Calculated properties

formula & symmetry & system & functional & result \\
\hline
TiBa$_2$SiO$_6$ & Fm$\bar{3}$m & - & PW91 & volume 12.0 Å³/atom \\
GeSiN$_2$O & Cm & -1.5% strain applied along the [010] axis & PBE & longest distance from Ge to its first shell of neighbours 1.860 Å; mean transverse strain 0.345 % \\